Simulation summary

O substituting for N at the (10-12) twin boundary in WC-type TaN, one solute atom per 0.69 nm² / r2SCAN (remark: not checked against measurements) / lowest segregation energy, referenced to a substitutional site in bulk TaN (negative values favour segregation): -1.27 eV